Q: What does r2SCAN+rVV10 give for monoclinic KAgSe2 [No. 15]?
A: The nearest-neighbour spacing d(Se–Se) is 2.46 angstrom, the d_NN(Ag–Se) is 2.55 angstrom and the d_NN(K–Se) is 3.23 angstrom.

Task: estimate the r2SCAN result for monoclinic Na14Al4O13 [No. 14].
Answer: d_NN(Al–O) 1.74 angstrom and d_NN(Na–O) 2.21 angstrom

Task: estimate the r2SCAN result for tetragonal Sc2NiRh5B2 [No. 127].
Answer: d_NN(Rh–B) 2.17 angstrom, d_NN(Ni–Rh) 2.58 angstrom and d_NN(Sc–B) 2.59 angstrom

Q: What does r2SCAN+U+rVV10 give for Tl3NiCl6 [P21/c]?
A: The d_NN(Ni–Cl) is 2.39 angstrom and the d_NN(Tl–Cl) is 2.77 angstrom.

Q: What does r2SCAN give for orthorhombic YPdZn [No. 63]?
A: The d_NN(Pd–Zn) is 2.70 angstrom and the d_NN(Y–Pd) is 2.89 angstrom.

Q: What does r2SCAN give for tetragonal La5Ni2Sb [No. 140]?
A: The d_NN(La–Ni) is 3.00 angstrom and the d_NN(La–Sb) is 3.43 angstrom.

Task: estimate the r2SCAN result for rhombohedral Nd5Fe2B6 [No. 166].
Answer: nearest-neighbour spacing d(B–B) 1.81 angstrom, d_NN(Fe–B) 2.15 angstrom, d_NN(Nd–B) 2.74 angstrom and d_NN(Nd–Fe) 3.00 angstrom

Q: What does r2SCAN give for Ta5VW2 [I4/mmm]?
A: The d_NN(Ta–W) is 2.79 angstrom, the nearest-neighbour spacing d(Ta–Ta) is 2.82 angstrom and the d_NN(Ta–V) is 2.82 angstrom.